HSE06@PBE gives the (111) surface of vacancy-ordered double perovskite Cs2SnCl6 in Fm-3m (6.0 Å film) an EA of 3.43 eV.
WC predicts that P_Si in 3C-SiC in #216 (substitution level 1/16) (remark: doubtful: it includes the strain energy of another functional's geometry) has an energy of substitution of 1.31 eV.
HSE06@PBE predicts that SnGeO4 in I41md has a calculated band-gap energy of 2.46 eV.
LAK predicts that FeSc3Y3SbP in #6 has an average volume per atom of 23.5 Å³ per atom.